First-principles data

compound	space group	system	functional	remark	result
SnSi7C8	P3m1	+1.6% biaxial strain in the (0001) plane	r2SCAN	-	unit cell dimension a 3.187 Å; length of lattice vector c 20.58 Å; density ρ 3.772 g/cc; avg. NN distance rNN 1.900 Å; minimum first-shell distance around C 1.850 Å; longest C–neighbour distance in the first coordination sphere 2.054 Å
Na2Ag2SeTe	P4mm	-	PET-OMat-S (machine-learned potential)	-	enthalpy of formation -0.58 eV atom⁻¹
CaSrRu2O6	Imm2	-	PBE	-	density of electronic states g(E) within roughly 0.2 eV on either side of the Fermi level 0.431 states/eV per atom; spin polarization ratio near the Fermi energy -56.28 %; largest atomic spin magnetic moment 1.375 Bohr magnetons
Hf2TiS6	-	freestanding sheet, +0.5% biaxial strain in its plane	vdW-DF	-	energy relative to the unstrained structure 0.583 meV per atom; mean in-plane 2D stress (positive = tensile) 0.479 N/m
Co2ZrSi2	I4/mmm	+3% uniaxial strain along [001], other dimensions held	PBE	-	calculated energy band gap 0.00 eV
alpha-quartz SiO2	-	-	LAK	doubtful	reciprocal of the direction-averaged inverse hole effective mass 3.249 m_e
Pd2GeSi	P21/m	-	MACE-MPA-0 (machine-learned potential)	without LO-TO splitting	highest optical phonon frequency at Γ 300 cm-1
RuIr2Co	C2/m	+1.6% biaxial strain in the (001) plane, other dimensions held	WC	-	net magnetic moment μ 0.35 μB per atom
TiGeO4	P-421m	-1.5% biaxial strain in the (001) plane	r2SCAN	-	energy relative to the unstrained structure 6.002 meV per atom; average of the two in-plane principal stresses (tension taken as positive) -6.204 GPa
InGaAl2N4	P-42m	-	r2SCAN	-	V/N 11.9 Å^3/atom
In2AsP	P-4m2	+2.4% biaxial strain in the (001) plane	PET-OMAD-S (machine-learned potential)	without LO-TO splitting	highest optical phonon frequency at Γ 290 cm-1
HfSSe	-	freestanding sheet, -1% biaxial strain in its plane	r2SCAN	-	energy relative to the unstrained structure 2.709 meV per atom; mean in-plane 2D stress (positive = tensile) -1.026 N/m
Fe7Ni	Im-3m	-	RPBE	-	density of electronic states g(E) within roughly 0.2 eV on either side of the Fermi level 0.856 states/eV per atom; spin polarization ratio near the Fermi energy -33.31 %; largest atomic spin magnetic moment 2.614 Bohr magnetons
Bi2FeNiO6	R3	-	SevenNet-l3i5 (machine-learned potential)	-	lowest zone-center optical phonon frequency (negative if imaginary) 77.17 cm-1
MnNiF4	Cmmm	-	PBEsol	doubtful	reciprocal of the direction-averaged inverse hole effective mass 2.832 m_e
B1 NaH	-	+1% biaxial strain in the (001) plane	LDA	-	static dielectric constant ε0 9.3
γ-SnF2	-	+4.5% uniaxial strain along [001], other dimensions held	PBEsol	-	calculated minimum vertical band gap 3.713 eV
Cd2SSe	R-3m	-	PBEsol	-	density ρ 6.613 g/cc; avg. NN distance rNN 2.745 Å; unit cell dimension a 3.903 Å; length of lattice vector c 19.18 Å; average Cd-site bond length (6 nearest neighbors) 2.763 Å
Ba3SrZr2O8	Amm2	+3% uniaxial strain along [001], other dimensions held	mBJ	doubtful	reciprocal of the direction-averaged inverse hole effective mass 1.984 m_e
YAlN2	P3m1	-	PBEsol	-	reciprocal of the direction-averaged inverse hole effective mass 0.419 m_e
TaSbO5	Pmmm	-	revTPSS	doubtful: it includes the strain energy of another functional's geometry	enthalpy of formation -1.98 eV atom⁻¹
ScInN2	P4/mmm	-1% uniaxial strain along [110]	r2SCAN	without LO-TO splitting	highest optical phonon frequency at Γ 522 cm-1
KLaAu4O8	I-4	+2% biaxial strain in the (001) plane, other dimensions held	PBEsol	-	avg. NN distance rNN 2.102 Å; minimum first-shell distance around O 2.009 Å; longest O–neighbour distance in the first coordination sphere 2.021 Å
Al4AsSb3	P-43m	-	PBE+D3(BJ)	-	V/N 27.5 Å^3/atom